Simulation summary

Compound	Space group	Case	Theory	Remark	Result	experimental value
spinel nickel germanate	-	-	TM	-	calculated largest energy gap near the Fermi level 1.421 eV; calculated energy separation between the highest filled and lowest empty states 1.421 eV	-
cuprous oxide	Pn-3m	ruthenium replacing copper, 1 out of 16	TASK	-	calculated largest energy gap near the Fermi level 0.252 eV; calculated energy separation between the highest filled and lowest empty states 0.252 eV	undoped Cu2O (Pn-3m): band gap = 2.1 eV (298 K)
As1 Br5 Cs2	I4mm	potassium replacing cesium, 1 out of 8	DFT-r2SCAN	-	calculated largest energy gap near the Fermi level 2.858 eV; calculated energy separation between the highest filled and lowest empty states 2.858 eV	-
As1 Be1 P1 Sn1	I212121	germanium replacing tin, 1 out of 8	DFT-HSE06	-	calculated largest energy gap near the Fermi level 1.355 eV; calculated energy separation between the highest filled and lowest empty states 1.355 eV	-
Br3 Fr1 Ni1	P63/mmc	neutral nickel vacancy, 30-atom supercell	DFT-HSE06	-	calculated largest energy gap near the Fermi level 2.797 eV; calculated energy separation between the highest filled and lowest empty states 0.034 eV; total spin magnetic moment of the cell 8 μB; largest atomic spin magnetic moment 1.634 μB	-
CZTS	I-42m	-	M11	-	calculated largest energy gap near the Fermi level 5.946 eV; calculated energy separation between the highest filled and lowest empty states 5.946 eV	-
α-gallium oxide	-	selenium replacing gallium, 1 out of 16	DFT-HSE06	-	calculated largest energy gap near the Fermi level 2.209 eV; calculated energy separation between the highest filled and lowest empty states 2.209 eV; total spin magnetic moment of the cell 1 μB; largest atomic spin magnetic moment 0.308 μB	undoped Ga2O3 (α, corundum, R-3c): band gap = 5.1 eV
Fe1 I4 Rb2	P21	-	DFT-HSE06	doubtful	calculated largest energy gap near the Fermi level 3.331 eV	-